Formula; Space group; Case; Theory; Remark; Result
AlN(10-10), with one NH2 on each top Al and one H on each top N, after replacing 4.3 NH2 per nm² by Cl; -; reaction NH2(surface) + HCl(g) → Cl(surface) + NH3(g), 0.93 nm² cell; RPBE//r2SCAN+rVV10; not checked against measurements; "mean energy of reaction for building up this coverage from zero -0.95 eV; average ΔE of reaction over the coverage range from 2.2 per nm² to the present coverage -0.92 eV"
surface reaction SiF3I* → SiF3* + I* on the Ni-terminated δ-Ni2Si(100) surface (axes b < a < c); -; -; harmonic transition-state theory on optB88-vdW//rev-vdW-DF2; "the same calculation in rev-vdW-DF2 missed its lab check on barriers; DFT didn't follow the whole path"; "decadic logarithm of the forward rate coefficient in s⁻¹ at 200 °C 8.8; decadic logarithm of the forward rate coefficient in s⁻¹ at 300 °C 9.4; decadic logarithm of the forward rate coefficient in s⁻¹ at 400 °C 9.8; log10(k_rev/s⁻¹) at 300 °C, per site at unit coverages -3.4; log10 of the reaction probability per incident gas molecule at 300 °C -0.3"
alpha-quartz SiO2; P3221; C on Si's site next to Sn on Si's site, charge +1, spin 1/2, about C1 symmetry, nucleus: Si with 4 O at 1.61 to 1.62 Å, 3.44 Å from the atom with the most spin; HSE; the isotropic part lacks core polarization; "²⁹Si a_iso 1.82 MHz; anisotropic ²⁹Si hyperfine constant b (A∥ = a + 2b) -0.49 MHz"
gas-phase reaction Sc(OEt)3 → ScH(OEt)2 + MeCHO; -; -; PBE0-D3(BJ); "not checked against measurements; the saddle lies below the separated products"; "ΔH‡ (298 K), one step 153.3 kJ/mol; one-step entropy change on activation at 298 K and 1 bar -24 J/(mol K)"
B-doped wurtzite Al0.75Sc0.25N with B on 8.33% of cation sites; -; (0001) film at +3% biaxial strain, one quasi-random Al32Sc12B4N48 cell; GGA-PBEsol; not checked against measurements; "static dielectric tensor component ε11 = ε22 at constant strain (3 ∥ c) 10.73; static relative permittivity εr along c at constant strain 15.64"
two-atom system of uncharged Li and Si in free space; -; lowest electronic state found, classical scattering by the repulsive part of the potential, by centre-of-mass energy; scalar-relativistic MP2; not checked against measurements; "momentum transfer cross-section σmt at a collision energy of 100 eV 1.36 Å²; momentum transfer cross-section σmt at a collision energy of 300 eV 0.651 Å²; momentum transfer cross-section σmt at a collision energy of 1000 eV 0.219 Å²; momentum transfer cross-section σmt at a collision energy of 3000 eV 0.0659 Å²"
gas-phase EI fragmentation COI2 + e⁻ → [CI2]⁺ + O + 2e⁻; -; -; CCSD(T)//ωB97X-D3(BJ); not checked against measurements; thermodynamic threshold energy at 0 K 15.37 eV
(111) face of silicon whose topmost atoms each carry a single chlorine atom; -; "In atom (in C2H6In; bonded to 2 C, and to Cl of the surface) of reacted InMe3 (split into C2H6ClIn (with Cl from the slab, with no bond to the surface) and CH3 (on Si)), coverage 0.87 per nm²"; HSE06 ΔSCF on r2SCAN+rVV10 geometries; "its lab check passed, but had no case like this; its calibration, in a metal, may not carry over; other products may be lower"; In 3d5/2 XPS binding energy referred to the vacuum level of the surface before adsorption and calibrated to a single measured peak 450.23 eV